Calculated properties

[HSE06 on r2SCAN+rVV10 geometries] Ce-alloyed polar Pca2₁ ZrO2 with Ce on 12.5% of cation sites, polar-phase (111) in-plane lattice, ε∥ = -2%, this phase in its lowest-energy epitaxial orientation, single quasirandom Zr28Ce4O64 supercell (remark: not checked against measurements): calculated band gap (counting any defect levels) = 3.97 eV
[HSE06 on r2SCAN+rVV10 geometries] perovskite SrZrO3 with 2 Hf for Zr in 8 formula units, one quasi-random cell, stress-free, space group P21/m (remark: not checked against measurements): calculated band gap = 5.43 eV
[GGA-PBEsol] layered hexagonal (held flat) GaN with Zn on 16.7% of the cation sites and Ti on 16.7% of the cation sites, clamped to the wurtzite phase's (0001) plane at 0% biaxial strain, one quasi-random Ga32Zn8Ti8N48 cell (remark: the same calculation in HSE06 missed its lab check): calculated band gap (counting any defect levels) = 1.17 eV
[HSE06 on r2SCAN+rVV10 geometries] t-phase Hf0.5Zr0.5O2 (P42/nmc) with 18.8% Pr (cation-site basis) and 4.69% compensating O vacancies (O-site basis), fully relaxed Hf13Zr13Pr6O61 supercell, one special quasi-random structure (remark: not checked against measurements; the tetragonal cell is distorted, and is tetragonal only on average; nearer to cubic than to tetragonal; 4f levels left out): calculated band gap (counting any defect levels) = 5.30 eV
[HSE] monoclinic P21/c Hf0.75Zr0.25O2 doped with 3.12% Ti on the cation sites, fully relaxed Hf23Zr8TiO64 supercell, one special quasi-random structure (remark: not checked against measurements): calculated band gap (counting any defect levels) = 4.70 eV
[r²SCAN] La-doped polar orthorhombic Hf0.5Zr0.5O2 (Pca2₁) with La on 12.5% of cation sites and charge-compensating vacancies on 3.12% of O sites, polar-phase (001) in-plane lattice, ε∥ = +2%, this phase in its lowest-energy epitaxial orientation, single quasirandom Hf14Zr14La4O62 supercell (remark: not checked against measurements; the best-oriented polar phase is strongly distorted): calculated band gap (counting any defect levels) = 4.22 eV
[rev-vdW-DF2 with spin-orbit coupling] bilayer van der Waals heterostructure of MgCl2 on PtSe2 in the antiparallel AbC BaC configuration, stacking order: bottom → top, anions: uppercase, in-plane lattices: strained to match (remark: not checked against measurements): calculated band gap = 1.09 eV
[HSE06 on r2SCAN+rVV10 geometries] antipolar orthorhombic (Pbca) Hf0.5Zr0.5O2 with Ce on 12.5% of the cation sites, clamped to the polar phase's (001) plane at +2% biaxial strain, in its own lowest orientation, one quasi-random Hf14Zr14Ce4O64 cell (remark: not checked against measurements): calculated band gap (counting any defect levels) = 3.86 eV
[r²SCAN] Ga/Y co-doped rocksalt AlN with 12.5% Ga and 12.5% Y on the cation sites, fully relaxed Al36Ga6Y6N48 supercell, one special quasi-random structure (remark: the same calculation in HSE06 missed its lab check): calculated band gap (counting any defect levels) = 3.20 eV
[r²SCAN] non-polar orthorhombic (Pbcn) HfO2 with Al on 3.12% of the cation sites and V on 3.12% of the cation sites, stress-free, one quasi-random Hf30AlVO64 cell (remark: not checked against measurements): calculated band gap (counting any defect levels) = 2.36 eV
[HSE06 on r2SCAN+rVV10 geometries] ZrO2:(La,W) in the polar Pca2₁ phase, on 12.5% and 6.25% of cation sites respectively, cell relaxed to zero stress, single Zr26La4W2O64 SQS, lowest-energy polarization inversion path found with no imposed uniformity, 32 f.u.: calculated band gap (at the transition state) = 3.95 eV
[DFT-LDA] monoclinic P21/c Hf0.75Zr0.25O2 doped with 3.12% Ge on the cation sites, fully relaxed Hf23Zr8GeO64 supercell, one special quasi-random structure (remark: not checked against measurements): calculated band gap (counting any defect levels) = 3.59 eV
[HSE06 on r2SCAN+rVV10 geometries] Gd-doped polar orthorhombic HfO2 (Pca2₁) with Gd on 6.25% of cation sites and charge-compensating vacancies on 1.56% of O sites, (111) film, +1% biaxial strain, Hf30Gd2O63 SQS cell, homogeneous polarization switching via the tetragonal phase (remark: 4f levels left out): calculated band gap (at the transition state) = 5.23 eV
[HSE06 on r2SCAN+rVV10 geometries] bilayer of GaSe-type Ga2SSe (Se-Ga-Ga-S from the bottom) on GaS in AbbA CaaC stacking, stacking order: bottom → top, anions: uppercase, in-plane lattices: strained to match (remark: not checked against measurements): calculated band gap = 2.67 eV
[GGA-PBEsol] tetragonal HfO2:S (P42/nmc), 6.25% anion-site substitution, Hf32O60S4 supercell, cell shape and volume relaxed to zero stress (remark: not checked against measurements; the tetragonal cell is distorted, and is tetragonal only on average): calculated band gap (counting any defect levels) = 3.04 eV
[HSE06 on r2SCAN+rVV10 geometries] a bilayer of PtSSe (S-Pt-Se from the bottom) on GaS in AbbA BaC stacking, sites lettered from the bottom, anions in capitals, strained to a common lattice (remark: not checked against measurements): calculated band gap = 1.88 eV
[HSE06 on r2SCAN+rVV10 geometries] an α-In2Se3-type monolayer of AlInS2Se (S-Al-Se-In-S from the bottom), the polar form is the one with its fourfold metal below, in the reversed form with its fourfold metal above, on the polar form's lattice (remark: not checked against measurements): calculated band gap = 2.24 eV
[r2SCAN+rVV10] zinc blende AlN with Sr on 4.17% of the cation sites and Ge on 4.17% of the cation sites, stress-free, one quasi-random Al44Sr2Ge2N48 cell (remark: the same calculation in HSE06 missed its lab check): calculated band gap (counting any defect levels) = 2.33 eV
[HSE06 on r2SCAN+rVV10 geometries] w-ZnO with 8.33% Sc and 4.17% compensating vacancies on the cation sublattice, cell relaxed to zero stress, single Zn42Sc4O48 SQS, lowest-energy polarization inversion path found with no imposed uniformity, 48 f.u.: calculated band gap (at the transition state) = 2.85 eV
[HSE06 on r2SCAN+rVV10 geometries] Zn/Hf co-doped rocksalt Al0.67Sc0.33N with 4.17% Zn and 4.17% Hf on the cation sites, fully relaxed Al28Sc16Hf2Zn2N48 supercell, one special quasi-random structure (remark: this method missed its lab check): calculated band gap (counting any defect levels) = 2.43 eV
[HSE06 on r2SCAN+rVV10 geometries] wurtzite CaO with 8 Zn for Ca in 16 formula units, one quasi-random cell, stress-free, space group P1 (remark: not checked against measurements; the wurtzite cell's phonons weren't tested): calculated band gap = 3.67 eV
[DD-PBE0 on r2SCAN+rVV10 geometries] perovskite BaTiO3 with K substituting for 2 Ba and 1 missing O per 8 formula units, stress-free Cm structure, most stable atomic arrangement found (remark: not checked against measurements): calculated band gap = 3.84 eV
[HSE06 on r2SCAN+rVV10 geometries] GaN, layered hexagonal, buckling suppressed by constraint, cation-site dopants Zn (16.7%) and Hf (16.7%), on a wurtzite-phase (0001) template at 0% epitaxial strain, single quasirandom Ga32Zn8Hf8N48 supercell (remark: this method missed its lab check): calculated band gap (counting any defect levels) = 2.56 eV
[DFT-LDA] Ca-doped polar orthorhombic Hf0.75Zr0.25O2 (Pca2₁) with Ca on 3.12% of cation sites and charge-compensating vacancies on 1.56% of O sites, fully relaxed Hf23Zr8CaO63 supercell, one special quasi-random structure (remark: not checked against measurements): calculated band gap (counting any defect levels) = 3.48 eV
[HSE06 on r2SCAN+rVV10 geometries] 8-formula-unit perovskite SrZrO3 cell containing 1 Ga and 1 Ta in place of Zr atoms, lowest-energy configuration found, relaxed to zero stress, space group P-1 (remark: not checked against measurements): calculated band gap = 4.87 eV
[HSE06 on r2SCAN+rVV10 geometries] wurtzite-type Al0.67Sc0.33N with zinc substituted on 4.17% and silicon on 4.17% of the cation sites, fully relaxed Al28Sc16Si2Zn2N48 supercell, one special quasi-random structure (remark: this method missed its lab check): calculated band gap (counting any defect levels) = 4.20 eV
[r2SCAN+rVV10] Be/Ti co-doped rocksalt AlN with 8.33% Be and 8.33% Ti on the cation sites, fully relaxed Al40Be4Ti4N48 supercell, one special quasi-random structure (remark: the same calculation in HSE06 missed its lab check): calculated band gap (counting any defect levels) = 1.67 eV
[HSE06 on r2SCAN+rVV10 geometries] an SnS-type monolayer of SnTe, at +2% strain along the zigzag axis with the other axis held, relaxed from a polar start (remark: not checked against measurements): calculated band gap = 1.18 eV
[r²SCAN] Ho-substituted Pbca Hf0.5Zr0.5O2 (antipolar orthorhombic), Ho/(all cations) = 18.8%, compensating O vacancy site fraction = 4.69%, fully relaxed Hf13Zr13Ho6O61 supercell, one special quasi-random structure (remark: not checked against measurements; the antipolar phase is strongly distorted; a more distorted form of the stress-free antipolar phase is lower; 4f levels left out): calculated band gap (counting any defect levels) = 4.26 eV
[r2SCAN+rVV10] ZrSSe (S-Zr-Se upward) stacked on GaSe in the AbbA CbA configuration, stacking order: bottom → top, anions: uppercase, in-plane lattices: strained to match (remark: not checked against measurements): calculated band gap = 0.85 eV
[r2SCAN+rVV10] Er-substituted Pbca Hf0.5Zr0.5O2 (antipolar orthorhombic), Er/(all cations) = 6.25%, compensating O vacancy site fraction = 1.56%, polar-phase (111) in-plane lattice, ε∥ = -2%, this phase in its lowest-energy epitaxial orientation, single quasirandom Hf15Zr15Er2O63 supercell (remark: not checked against measurements; 4f levels left out): calculated band gap (counting any defect levels) = 3.80 eV
[HSE06 on r2SCAN+rVV10 geometries] Ga/Y co-doped rocksalt AlN with 8.33% Ga and 8.33% Y on the cation sites, fully relaxed Al40Ga4Y4N48 supercell, one special quasi-random structure (remark: this method missed its lab check): calculated band gap (counting any defect levels) = 4.24 eV